Simulation summary

According to r²SCAN, the (110) surface of NbV5W4 (space group P4/mmm, tetragonal) (4.3 Å film) has a surface energy of 3.01 J/m2.

At the r²SCAN level, a Te(i)^{0} center in Pt5Se9Te (space group P3m1, trigonal) (45-atom cell) shows an electronic density of states near the Fermi level (within about 0.4 eV) of 0.248 states/eV per atom.

At the HISS level, the (001) surface of CoCr2Se4 (space group C2/m, monoclinic) (16.3 Å film) shows a maximum site-projected spin moment of 3.371 μ_B.

At the r²SCAN level, Se substituting for Te in Ca3NTe (space group R-3m) (1 in 7) shows a cell parameter a of 6.862 Å, a lattice constant c of 8.398 Å, a doped-site bond distance d_avg, averaged over the 12 nearest neighbours of 3.412 Å and a ΔV_atom/V_atom of -0.411 %.

At the optB88-vdW level, a slab cut parallel to the (100) plane of IrNiSb2Sr (about 11 Å thick (on the ordered crystal's own axes), with Rh for the outermost Ir) shows an electronic density of states near the Fermi level (within about 0.2 eV) of 0.657 states/eV per atom.

According to PBEsol, the (110) surface of Ge4HfTi (space group C2/m, monoclinic) (11.8 Å film) has a vacuum work function of 4.36 eV.

At the r²SCAN level, the (11-20) surface of AlCu4Ni2 (space group R3m, rhombohedral) (6.4 Å film) shows a surface energy of 1.76 J/m2.

According to AM05, Cu4NbPt (space group F-43m, cubic) (remark: doubtful: the average over energy may be far from the value at the Fermi level itself, and can even change the other way) has an electronic density of states near the Fermi level (within about 0.4 eV) of 0.489 states/eV per atom.